Simulation summary

FeN4 (space group P-1) (-3% biaxial strain in the (001) plane) was studied in GGA-PBEsol, where its magnetic moment equals 0.0 μB/atom.
Within BEEF-vdW, Ag2HgSnS2Se2 (space group Fmm2) is found to have a wavenumber of the lowest-lying optical phonon at the Brillouin zone centre (negative if imaginary) of 15.35 cm⁻¹.